{"formula": "A15 AlMo3", "sg": "Pm-3n", "case": "Bi substituting for Mo (BiMo), 4.17% Bi", "xc": "DFT (PBEsol)", "electronic DOS in a window of about ±0.4 eV centered on the Fermi energy [states/eV per atom]": 0.540}
{"formula": "Pb5S2I6", "sg": "C2/m", "case": "2D slab, 1 layer", "xc": "r2SCAN+rVV10", "CBM depth below vacuum [eV]": 3.49}
{"formula": "KSnF3 (potassium trifluorostannate(II))", "sg": "R-3", "case": "(10-11)-oriented surface, 10.7 Å film", "xc": "hybrid DFT (HSE06)", "calculated band-gap energy [eV]": 4.76}
{"formula": "GaRhSe3", "case": "Zn substituting for Ga (ZnGa) in a sheet, 1 in 4", "xc": "hybrid DFT (HSE06)", "substitution energy E_sub [eV]": 1.06}
{"formula": "Nb2TaGe2", "sg": "P4/mbm", "case": "(100)-oriented surface, 6.8 Å film", "xc": "WC", "remark": "doubtful: it includes the strain energy of another functional's geometry", "specific surface energy [J/m²]": 2.42}
{"formula": "In2Pd9La", "sg": "P4/mmm", "case": "Cd substituting for In (CdIn), 1 in 4", "xc": "hybrid DFT (HSE06)", "electronic DOS in a window of about ±0.4 eV centered on the Fermi energy [states/eV per atom]": 0.431}
{"formula": "CdSnO3 (cadmium metastannate)", "sg": "R3c", "observed": "CdSnO3 (perovskite type, Pnma): density = 7.615 g/cm³ (X-ray cell volume)", "xc": "hybrid DFT (HSE06)", "length of lattice vector a [Å]": 5.515, "c-axis lattice parameter [Å]": 14.06, "density ρ [g/cm3]": 7.509, "average nearest-neighbor distance ⟨d_NN⟩ [Å]": 2.078, "shortest interatomic distance [Å]": 2.046}
{"formula": "Pd9Al2Bi", "sg": "P4/mmm", "case": "neutral Pd vacancy (site 1 of 4), 48-atom cell, from the pure elements", "xc": "vdW-DF3-opt1", "remark": "doubtful: it includes the strain energy of another functional's geometry", "defect formation energy [eV]": 0.78}
{"formula": "Sn8Ni4Pt3Pd", "sg": "I4mm", "xc": "DFT (r2SCAN)", "cell volume per atom [Å3/atom]": 18.2}
{"formula": "Hf5Se4", "sg": "I4/m", "case": "neutral vacancy on the Hf sublattice (VHf) (13-fold site), 27-atom cell", "xc": "DFT (LDA)", "electronic DOS in a window of about ±0.4 eV centered on the Fermi energy [states/eV per atom]": 0.580}
{"formula": "ZnCd5S2Te4", "sg": "Pm", "xc": "hybrid DFT (HSE06)", "calculated widest band gap in the vicinity of the Fermi level [eV]": 1.266, "calculated E_gap (HOMO-LUMO) [eV]": 1.266}
{"formula": "AlCuMg2", "case": "(0001) surface slab, about 13 Å thick (on the ordered crystal's own axes), with Zn for the outermost Mg", "xc": "hybrid DFT (HSE06)", "calculated band-gap energy [eV]": 0.00}
{"formula": "CoMn3", "sg": "P63/mmc", "case": "(0001)-oriented surface, 3.9 Å film", "xc": "MEAM (force field)", "specific surface energy [J/m²]": 1.45}
{"formula": "Ir4TaMg3", "sg": "P4/mmm", "case": "Ni substituting for Ir (NiIr), 1 in 16", "xc": "PET-OMat-S (machine-learned potential)", "substitution energy E_sub [eV]": 0.67}
{"formula": "YBa2B2O6Cl", "sg": "P21/m", "case": "neutral vacancy on the O sublattice (VO) (site 2 of 4), 48-atom cell, from the pure elements", "xc": "DFT (r2SCAN)", "defect formation energy [eV]": 6.57}
{"formula": "In4CuPt2", "sg": "R-3m", "case": "Pd substituting for Pt (PdPt), 1 in 8", "xc": "r2SCAN+SOC", "electronic DOS in a window of about ±0.4 eV centered on the Fermi energy [states/eV per atom]": 0.423}